Simulation summary

the gas-phase dissociation Si(OH)3(OEt)⁺ → Si(OH)2(OEt) + OH⁺ by ωB97M-V//ωB97X-D3(BJ) (remark: not checked against measurements) -> dissociation energy at 0 K 9.20 eV
amorphous SiO2 with 4.1 OH per nm², C atom (in a molecule with no bond to the surface; bonded to H, O and C) of intact adsorbed butanal, coverage 0.69 per nm² by HSE06 ΔSCF on r2SCAN+rVV10 geometries (remark: not checked against measurements; one small patch, and a learned potential made the glass; the surface is metastable, as it has a lower form; at best metastable, as a reacted form is lower; less sure, as electrons probably drifted into a level that the hole pulls down) -> core-level C 1s binding-energy shift (relative to C bonded to H, O and C in gaseous butanal) 0.28 eV
ring-opening step cyclo[C(CH3)(NCH3)N(CH3)Si]* -> SiC(CH3)(NCH3)2* on the Ru(10-11) surface by harmonic transition-state theory on r2SCAN+rVV10//rev-vdW-DF2 (remark: the same calculation in rev-vdW-DF2 missed its lab check on barriers; only an estimate, as no saddle converged; further bonds break past the saddle) -> log10 of the reverse rate coefficient in s⁻¹ at 300 °C -0.3
hydroxylated monoclinic ZrO2(-111), with 4.5 bridging OH per nm², surface Zr atom (bonded to 6 O, and to O of the adsorbate; 1.3 Å below the adsorbate-free surface's top heavy atom) beside reacted H2O2 (split into HO2 (on Zr) and H (on O)), coverage 0.75 per nm² by r2SCAN on r2SCAN+rVV10 geometries (remark: other products may be lower) -> ground-state q_Bader(Zr) 2.67 e, QTAIM charge of Zr in the presence of the core hole, including the hole's charge 2.70 e
P42/mnm phase of SnO2 containing 1.7×10²¹ tungsten atoms per cm³ in place of 6.25% of its tin atoms, periodic charge-neutral doping, pristine r2SCAN lattice constants, SOC not included by TASK on r2SCAN geometries (remark: not checked against measurements; dopant states pin the Fermi level, so the carrier count is an estimate) -> mean energy of the second-lowest majority-spin W d level in the conduction band (above the valence band edge) 4.16 eV, bottom of the second-lowest majority-spin W d level in the conduction band (above the valence band edge) 4.13 eV, top of the second-lowest majority-spin W d level in the conduction band (above the valence band edge) 4.19 eV, filling of the second-lowest majority-spin W d level in the conduction band 0.0 %, share on W of the second-lowest majority-spin W d level in the conduction band 75 %
amorphous In-Ga-Zn oxide (In:Ga:Zn = 2:1:2), O atom (bonded to 1 In, 2 Ga and 1 Zn; to 2 Ga and 1 Zn without the defect; 3.50 Å from the defect) at an O vacancy (charge 0; the missing O was bonded to 1 In, 1 Ga and 1 Zn; nearest metals Zn at 1.7 Å, In at 1.8 Å, Ga at 2.4 Å, Zn at 2.9 Å and In at 3.2 Å) by HSE06 on r2SCAN geometries (remark: such values missed their lab check; a learned potential made the glass) -> ¹⁷O QCC (C_Q) -2.48 MHz
Co(0001) with 4.8 Br per nm² on its terrace, etch step *CoBr + *Br → CoBr2(g) (the Co is an adatom, and takes Br from the terrace), 0.84 nm² cell by RPBE//r2SCAN+rVV10 (remark: not checked against measurements; the open-shell product is less sure) -> overall reaction energy to the desorbed products 1.64 eV, negative of the adsorption energy of the gaseous product in its most stable adsorbed form found 1.69 eV
Zn-substituted wurtzite Al0.75Sc0.25N, 12.5% on cation sites, with 4.17% of N sites vacant to compensate, zero stress, single Al30Sc12Zn6N46 SQS, monodomain state by LDA (remark: not checked against measurements) -> stiffness tensor element c11 270 GPa, stiffness tensor element c12 138 GPa, stiffness tensor element c13 117 GPa, stiffness tensor element c33 176 GPa, stiffness tensor element c44 88 GPa